- CsGdS2 (P63/mmc, hexagonal), bismuth-on-sulfur substitution, sublattice concentration 1/16: r2SCAN (remark: doubtful: the run may have ended in a false, metastable or unconverged electronic or spin state) total spin magnetic moment of the cell 57 μ_B
- Ir6Al2B(111) slab (Fm-3m, cubic), 18.1-Å-thick slab: r2SCAN mean nearest-neighbour (NN) spacing 2.189 angstrom, separation of the film's two opposite outermost atomic planes 15.80 angstrom, shortest nearest-neighbor distance 2.006 angstrom
- MgPd3Cu2, film, in (10-10) orientation,, roughly 7 Å in thickness, a {211} face of the cubic parent, outermost copper substituted with gold: LDA (VWN) electronic DOS in a window of about ±0.2 eV centered on the Fermi energy 0.333 states/eV per atom
- NaBa3Ta2O9 (P-3m1, trigonal), neutral antisite sodium on the barium sublattice (site 1 of 2), 30-atom cell, chemical potentials of the pure elements: SCAN (remark: doubtful: it includes the strain energy of another functional's geometry) formation enthalpy 5.6 eV
- TiAl3, (111) film, about 9 Å thick, with Pt for the outermost Al: LDA (VWN) electronic DOS in a window of about ±0.2 eV centered on the Fermi energy 0.704 states/eV per atom
- InNbO3 (R-3), sheet, 1 layer: r2SCAN+rVV10 E_vac − E_VBM 5.9 eV
- ordered Cd0.6Hg0.4Se (Cm, monoclinic): HSE06 computed largest Eg near the Fermi energy 0.768 eV, computed energy gap between occupied and unoccupied states 0.768 eV
- Y5HfP6 (C2/m): MACE-MPA-0 (machine-learned potential) minimum optical phonon frequency ω_min at the Γ point (imaginary modes negative) 96.59 1/cm
- B-type Sc2O3 (C2/m, monoclinic), palladium-on-scandium substitution (site 3 of 3), sublattice concentration 1/12: HSE06 computed largest Eg near the Fermi energy 2.380 eV, computed energy gap between occupied and unoccupied states 2.380 eV, total spin magnetic moment of the cell 1 μ_B, maximum site-projected spin moment 0.588 μ_B [observed: undoped Sc2O3 (bixbyite, Ia-3): band gap = 6.3 eV]
- ordered In0.5Al0.5As (P3m1, trigonal), silicon-on-aluminum substitution, sublattice concentration 1/9: PBEsol computed largest Eg near the Fermi energy 0.305 eV, computed energy gap between occupied and unoccupied states 0.000 eV
- AgBC4N4 (P-43m), Se substituting for N, 1 in 16: PET-OMat-S+D3(BJ) (machine-learned potential) ΔE_sub 2.3 eV
- MgRuGa2(010) slab (P21/c, monoclinic), 11.1-Å-thick slab: r2SCAN surface formation energy 1.6 J m⁻²